Computed values

Formula	Symmetry	Case	Method	Remark	Mean high-frequency relative permittivity	Directionally averaged long-wavelength refractive index
rhombohedral CaZn3SeTe3	R3m, #160	biaxial ε_∥ = +0.8%, (0001) plane	GGA-PBEsol	doubtful	7.535	2.745